COS adsorbate on a distorted, bare cubic TaN(100) slab, 0.65 intact molecules per nm² by rev-vdW-DF2 (remark: the same calculation in r2SCAN+rVV10 missed its lab check; the thin slab distorts; the surface is metastable, as it has a lower form; a bond of the surface opens) -> binding energy to the surface (negative if bound) -2.32 eV
S(ads) on bare Ru(0001), atomic adsorption, areal density of adsorbates: 0.99 nm⁻² by r2SCAN+rVV10 (remark: this method missed its lab check) -> binding energy to the surface (negative if bound) -6.03 eV
Si2H6 adsorbed on Ni/Si-terminated NiSi(111) precovered with 1.9 (Cp) per nm², 1.54 nm² cell by optB88-vdW//rev-vdW-DF2 (remark: the same calculation in rev-vdW-DF2 missed its lab check on clean surfaces) -> ΔE_ads (negative for stable adsorption) -0.58 eV
iPrOH adsorbed on hydroxylated monoclinic ZrO2(-111), with 4.5 bridging OH per nm², 0.75 intact molecules per nm² by RPBE-D3//r2SCAN+rVV10 (remark: not checked against measurements; a bond of the surface opens) -> binding energy to the surface (negative if bound) -1.16 eV
WF6 adsorbed on the clean GaN(10-10) surface, 1.01 intact molecules per nm² by HSE06-D3//r2SCAN+rVV10 (remark: not checked against measurements; partly dissociated, with a bond stretched by over 18%) -> binding energy to the surface (negative if bound) -2.56 eV
Hf(CH3)2Cp2 adsorbed on Hf/N-terminated HfN(100) by RPBE//rev-vdW-DF2 (remark: the same calculation in rev-vdW-DF2 missed its lab check; the program warned about an electronic state) -> ΔE_ads (negative for stable adsorption) 0.20 eV, E_form (ref. Hf(s), CH4(g), H2(g)) 12.87 eV
SiH3N(C(CH3)(NCH3))(CH3)/Si-terminated CoSi2(111) by optB88-vdW//rev-vdW-DF2 (remark: the same calculation in rev-vdW-DF2 missed its lab check) -> ΔE_ads (negative for stable adsorption) -1.17 eV, formation energy w.r.t. CH4(g) + NH3(g) + SiH4(g) + H2(g) 3.01 eV
SiH3CH3 on Si-terminated tetragonal MoSi2(112) in the presence of preadsorbed fluorine (14.5 × 10¹⁴ atoms/cm²), periodic surface cell of 1.24 square nanometres by RPBE//rev-vdW-DF2 (remark: the same calculation in rev-vdW-DF2 missed its lab check on clean surfaces; the surface itself rearranges; the layer has a lower arrangement that the search missed; may include a further rebuilding of the surface) -> ΔE_ads (negative for stable adsorption) 0.17 eV, adsorption energy penalty vs. the clean surface (positive = weaker binding) 0.03 eV
1,3-dimethylimidazol-2-ylidene adsorbed on hydroxylated α-Al2O3(0001), with 15.3 bridging OH per nm², 0.73 intact molecules per nm² by HSE06-D3//r2SCAN+rVV10 (remark: not checked against measurements) -> binding energy to the surface (negative if bound) -0.97 eV
AlBrCl2 adsorbed on Al-terminated Al3Ta(110) by rev-vdW-DF2 (remark: this method missed its lab check) -> ΔE_ads (negative for stable adsorption) -2.37 eV, E_f (vs. Al(s), HBr(g), HCl(g), H2(g)) -5.36 eV
adsorbed H2O on Si(111):OH with every surface Si site bearing one OH, 0.87 intact molecules per nm² by CCSD(T)-corrected RPA+rSE//r2SCAN+rVV10 (remark: not checked against measurements; an idealized termination) -> binding energy to the surface (negative if bound) -0.73 eV
TaCl5 adsorbed on bare InP(110), coverage 0.68 per nm², intact by ωB97M-V//r2SCAN+rVV10 (remark: the same calculation in r2SCAN+rVV10 missed its lab check) -> binding energy to the surface (negative if bound) -1.91 eV